Calculated properties

Ni_i in monoclinic Al3N4Y (Cm) (an ordered alloy) was studied in HSE06, where its dNN(Ni–N) at q = +2 equals 2.02 Å, its dNN(Ni–N) at q = +1 equals 1.98 Å and its dNN(Ni–N) at q = 0 equals 1.86 Å.
Interstitial Ni in wurtzite GaN (P63mc) was studied in r2SCAN, where its dNN(Ni–N) at q = +2 equals 2.04 Å, its dNN(Ni–N) at q = +1 equals 1.91 Å and its dNN(Ni–N) at q = 0 equals 1.92 Å.
Ni_i in h-BN was studied in DD-RSH-CAM, where its dNN(Ni–N) at q = +2 equals 2.20 Å, its dNN(Ni–N) at q = +1 equals 2.23 Å, its dNN(Ni–N) at q = 0 equals 1.94 Å and its dNN(Ni–B) at q = -2 equals 2.00 Å.